{"compound": "hole carrier in MgO with applied lattice strains of +1% and −3%", "method": "Our DFT code (PBEsol+U)", "self-trapping energy EST [eV]": 0.243, "barrier for a single hop [eV]": 0.399, "optical trap depth E_opt [eV]": 1.82}
{"compound": "single hole in the rutile polymorph of SnO2 subjected to +0.7% and 0% strains", "method": "VASP (tuned hybrid, single points)", "self-trapping energy EST [eV]": 0.279, "barrier for a single hop [eV]": 0.360, "optical trap depth E_opt [eV]": 1.80}
{"compound": "a hole in corundum Al2O3 at strains of +1% and 0%", "method": "Our DFT code (PBEsol+U)", "self-trapping energy EST [eV]": 0.641, "barrier for a single hop [eV]": 0.513, "optical trap depth E_opt [eV]": 2.64}
{"compound": "hole in corundum-structured In2O3 under strains of +1% and −3%", "method": "Our DFT code (PBEsol+U)", "self-trapping energy EST [eV]": 0.913, "barrier for a single hop [eV]": 0.425, "optical trap depth E_opt [eV]": 2.25}